First-principles data

r2SCANh run on AlBeCuMgS4 (Pc) finished: enthalpy of formation = -1.22 eV/atom
r2SCAN+rVV10 run on Li2CdGeS4 (Pmn21) finished: enthalpy of formation = -1.00 eV/atom
r2SCAN+rVV10 run on BrTeY (Pnma) finished: enthalpy of formation = -1.79 eV/atom
r2SCAN+rVV10 run on Al2As4CdSn (I-4) finished: enthalpy of formation = -0.38 eV/atom
r2SCAN+rVV10 run on Cs3S4Se (C2) finished: enthalpy of formation = -0.92 eV/atom
r²SCAN run on Ba2Lu2Se5 (Cmc21) finished: enthalpy of formation = -2.21 eV/atom
PBEsol run on Cs2Ge4O15Rb2Ta2 (C2) finished: enthalpy of formation = -2.12 eV/atom
r²SCAN run on Ba2NbO6Zr (P-6m2) finished: enthalpy of formation = -3.25 eV/atom
r²SCAN run on Tb2FeSi2 (C2/m) finished: enthalpy of formation = -0.70 eV/atom
r²SCAN run on C2GaV3 (P63/mmc) finished: enthalpy of formation = -0.60 eV/atom
r²SCAN run on Al2Mg3Ni3 (P4/mmm) finished: enthalpy of formation = -0.38 eV/atom
r²SCAN run on Ir4VZn3 (Pmmn) finished: enthalpy of formation = -0.37 eV/atom